crystal & space group & case & theory & remark & result \\
\hline
MgLaNiAl & Cmc21 & (110) surface, 11.9 Å film & DFT-r2SCAN & - & density of states within about 0.2 eV of the Fermi level 0.572 states/eV per atom \\
C15 ZrMo$_{2}$ & - & neutral zirconium-on-molybdenum antisite defect (ZrMo), Zr-rich limit, 24-atom supercell & DFT-PBEsol & doubtful & formation energy 0.50 eV \\
C11b Ti$_{2}$Pd & - & platinum atom occupying a palladium lattice site (PtPd), 1 of 9 replaced & DFT-r2SCAN & - & lattice constant a 3.105 Å; lattice constant c 9.909 Å; mean distance from the doped site to its 8 nearest neighbours 2.727 Å; change in volume per atom -0.066 % \\
Ca$_{4}$N$_{2}$ClI & R$\bar{3}$m & carbon atom occupying a nitrogen lattice site (CN), 1 of 8 replaced & DFT-PBEsol & - & substitution energy 4.06 eV \\
reidite (ZrSiO4) & I41/a & Cr substituting for Si, 1 in 8 & DFT-PBEsol & - & net spin moment of the cell 2 μB; largest spin moment on one atom 1.523 μB \\
Li$_{2}$AgMnCl$_{6}$ & P1 & neutral lithium vacancy (VLi) (site 2 of 2), cell size N$_{atoms}$ = 30 & DFT-PBEsol & doubtful & calculated widest gap near the Fermi level 0.406 eV \\
TiCuAl$_{4}$ & I4/mmm & germanium atom occupying an aluminum lattice site (GeAl), doped with 6.25% germanium & DFT-PBEsol & - & density of states within about 0.4 eV of the Fermi level 0.747 states/eV per atom \\
FeB-type TiB & - & - & MVS & - & density of states within about 0.2 eV of the Fermi level 0.441 states/eV per atom \\
Ca$_{2}$LaYGa$_{4}$Si$_{2}$Ge$_{2}$ & C2/m & - & DFT-HSE06 & - & calculated band gap 0.00 eV \\
NbMnAu$_{2}$ & P4/mmm & neutral gold vacancy (VAu), cell size N$_{atoms}$ = 32 & DFT-PBEsol & - & density of states within about 0.4 eV of the Fermi level 0.747 states/eV per atom; net spin moment of the cell 0.000 μB; largest spin moment on one atom 3.833 μB \\
ZrTi$_{2}$TaN$_{4}$ & P2/m & antimony atom occupying a tantalum lattice site (SbTa), 1 of 4 replaced & DFT-r2SCAN & - & substitution energy 6.01 eV \\
FeIr$_{5}$ & Cmmm & neutral iron vacancy (VFe), Ir-rich limit, 48-atom supercell & DFT-PBEsol & - & formation energy 2.05 eV \\
Hf$_{3}$RuPd$_{2}$ & - & (110) surface slab, approximately 9 Å thick, with Cu on the outermost Pd sites & DFT-HSE06 & - & density of states within about 0.2 eV of the Fermi level 0.611 states/eV per atom \\
Sr$_{2}$Pd$_{4}$BiSb & C2/c & - & vdW-DF-C09 & doubtful: it includes the strain energy of another functional's geometry & formation energy -0.67 eV/atom \\
SrAu$_{3}$ & R$\bar{3}$m & - & DFT-r2SCAN & - & volume 24.1 Å³/atom \\
Sn$_{2}$Te$_{2}$Se & - & sulfur atom occupying a selenium lattice site (SSe) in a sheet, 1 of 7 replaced & DFT-PBEsol & - & work function 4.84 eV \\